DFT results

Formula & Symmetry & Theory & Electronic density of states near the Fermi level (within about 0.4 eV) [states/eV per atom] \\
\hline
tetragonal HfZr₃Au₆In₆ & I4̄2m & optB88-vdW & 0.660 \\
rhombohedral LiAlPI & R3m & PBE+D3 & 0.185 \\